Q: What does LDA give for InLaYAl [F4̄3m, no. 216]?
A: The volume is 25.4 Å³/atom.

Task: estimate the r²SCAN+SOC result for HfNb₂C₂ [C2/m, no. 12].
Answer: density of states within about 0.4 eV of the Fermi level 0.312 states/eV per atom

Task: estimate the HISS+SOC result for Cd4ZnS4Se [R3m] (+3.6% biaxial strain in the (0001) plane, other dimensions held).
Answer: computed band gap 2.23 eV

Q: What does r2SCAN give for ScHfZnCd [P4mm, no. 99] (lattice fixed to that of ScHfZnIn)?
A: The resistivity times mean free path, ρλ (in the basal plane) is 17.05 10⁻¹⁶ Ω m² and the resistivity times mean free path, ρλ (along c) is 15.46 10⁻¹⁶ Ω m².